DFT results

GePSbZn (#17) by r2SCAN+rVV10 => net spin moment 0.00 μB per atom